Computed values

Task: estimate the r2SCAN+SOC result for Li2Sr3Zn2P4 [P-3m1, #164].
Answer: magnitude of the valence-band spin splitting 0.00 meV, spin-splitting parameter α of the valence band 0.00 eV Å, conduction band spin-splitting energy 0.00 meV and conduction-band spin-splitting coefficient α 0.00 eV Å

Q: What does r2SCAN+SOC give for KH2AsO4 [I-42d]?
A: The magnitude of the valence-band spin splitting is 12 meV and the conduction band spin-splitting energy is 0.00 meV.

Task: estimate the r2SCAN+SOC result for Cs2AgNbO4 [I-4].
Answer: magnitude of the valence-band spin splitting 110 meV and conduction band spin-splitting energy 0.00 meV

Q: What does r2SCAN+SOC give for Sr4PSe2Cl [I4/mmm]?
A: The magnitude of the valence-band spin splitting is 0.00 meV, the spin-splitting parameter α of the valence band is 0.00 eV Å, the conduction band spin-splitting energy is 0.00 meV and the conduction-band spin-splitting coefficient α is 0.00 eV Å.

Q: What does r2SCAN+SOC give for C18H10N4O4Zn [P-1, #2]?
A: The magnitude of the valence-band spin splitting is 0.00 meV, the spin-splitting parameter α of the valence band is 0.00 eV Å, the conduction band spin-splitting energy is 0.00 meV and the conduction-band spin-splitting coefficient α is 0.00 eV Å.

Task: estimate the r2SCAN+SOC result for VO(PO4) [P42/mbc, #135].
Answer: magnitude of the valence-band spin splitting 0.00 meV, spin-splitting parameter α of the valence band 0.00 eV Å, conduction band spin-splitting energy 0.00 meV and conduction-band spin-splitting coefficient α 0.00 eV Å

Q: What does r2SCAN+SOC give for CsAgCaBr4 [P21/m, #11]?
A: The magnitude of the valence-band spin splitting is 0.00 meV, the spin-splitting parameter α of the valence band is 0.00 eV Å, the conduction band spin-splitting energy is 0.00 meV and the conduction-band spin-splitting coefficient α is 0.00 eV Å.

Q: What does r2SCAN+SOC give for Tl6BrCl5 [C2/m, #12]?
A: The magnitude of the valence-band spin splitting is 0.00 meV, the spin-splitting parameter α of the valence band is 0.00 eV Å, the conduction band spin-splitting energy is 0.00 meV and the conduction-band spin-splitting coefficient α is 0.00 eV Å.

Q: What does r2SCAN+SOC give for Ga3VO7 [R3m, #160]?
A: The magnitude of the valence-band spin splitting is 0.00 meV and the conduction band spin-splitting energy is 0.00 meV.

Task: estimate the r2SCAN+SOC result for Na3V5O14 [P31m, #157].
Answer: magnitude of the valence-band spin splitting 0.00 meV and conduction band spin-splitting energy 0.00 meV

Task: estimate the r2SCAN+SOC result for ordered Mg0.75Cd0.25O [Pmn21, #31].
Answer: magnitude of the valence-band spin splitting 0.00 meV and conduction band spin-splitting energy 0.00 meV

Q: What does r2SCAN+SOC give for RbK3ZnSb2 [P63/mmc]?
A: The magnitude of the valence-band spin splitting is 0.00 meV, the spin-splitting parameter α of the valence band is 0.00 eV Å, the conduction band spin-splitting energy is 0.00 meV and the conduction-band spin-splitting coefficient α is 0.00 eV Å.